DFT results

Crystal & Space group & Case & Theory & Remark & Result & measured \\
\hline
HfZrO4 & Pc & -3% biaxial strain in the (001) plane & GGA-PBEsol & - & E$_{strained}$ − E$_{unstrained}$ 31.73 meV/atom; mean biaxial stress (tension positive) -15.52 GPa & - \\
MgOSSr & R3m, #160 & - & MACE-MPA-0 (machine-learned potential) & - & E$_{f}$ -2.08 eV/atom & - \\
NbO$_{6}$PbRu$_{2}$ & P4/mmm, #123 & - & GGA-PBEsol & - & spin polarization near E$_{F}$ 26.31 % & - \\
α-Ga2O3 & R-3c & +1% biaxial strain in the (0001) plane & DFT-LDA & - & calculated smallest direct gap 2.746 eV & unstrained Ga2O3 (α (corundum), R-3c): smallest direct gap = 5.3 eV \\
HfO$_{6}$SnSr$_{2}$ & C2/m, #12 & - & DFT-LDA & - & E$_{f}$ -3.16 eV/atom & - \\
fluorite-type cobalt disilicide & - & +2% isotropic strain within the (001) plane & SevenNet-l3i5 (machine-learned potential) & - & E$_{strained}$ − E$_{unstrained}$ 3.208 meV/atom; mean biaxial stress (tension positive) 2.194 GPa & - \\
Sb2Sr2MgFe2O8 & I4/mmm & - & r2SCAN+rVV10 & doubtful: the average over energy may be far from the value at the Fermi level itself, and can even change the other way & average DOS within approximately ±0.4 eV of the Fermi level 0.210 states/eV per atom; spin polarization near E$_{F}$ -24.18 % & - \\
sodium bismuth fluoride & R$\bar{3}$m, #166 & - & DFT-LDA & - & atomic volume 14.1 A^3/atom & - \\
Mo2S3Se & - & sheet, +0.75% uniaxial strain along a shortest lattice vector & GFN1-xTB (tight binding) & - & hole eff. mass (directional harmonic avg.) 1.282 m_0; E$_{strained}$ − E$_{unstrained}$ 0.421 meV/atom; 2D uniaxial stress σ (positive in tension) 0.564 N/m & - \\
Ag$_{6}$InSn & P4/mmm, #123 & -1.5% isotropic strain within the (001) plane & GGA-PBE & - & mean biaxial stress (tension positive) -0.807 GPa & - \\
MnZn$_{3}$ & P4/mmm, #123 & -0.8% isotropic strain within the (001) plane & DFT-LDA & - & average DOS within approximately ±0.4 eV of the Fermi level 0.404 states/eV per atom; largest atomic spin magnetic moment 2.842 Bohr magnetons; E$_{strained}$ − E$_{unstrained}$ 0.826 meV/atom; mean biaxial stress (tension positive) -1.274 GPa & unstrained MnZn3 (α): ordered moment = 2.5 μB (for Mn, neutron diffraction) \\
orthorhombic perovskite barium titanate & - & +2.4% isotropic strain within the (100) plane & revPBE & - & E$_{strained}$ − E$_{unstrained}$ 3.953 meV/atom; mean biaxial stress (tension positive) 1.720 GPa & - \\
Pb8SSe4Te3 & P3m1 & - & PET-OMat-S (machine-learned potential) & - & E$_{f}$ -0.41 eV/atom & - \\
InSn2NbO6 & P4/mmm & on the lattice of InPb2NbO6 & r²SCAN & doubtful & electron band mass 0.46 m_0 & - \\
ScAlBi2 & R3m & - & GGA-PBE & - & E$_{f}$ -0.05 eV/atom & - \\
In4S3Te3 & C2/m & +1% biaxial strain in the (100) plane & DFT-LDA & - & average DOS within approximately ±0.2 eV of the Fermi level 0.171 states/eV per atom & - \\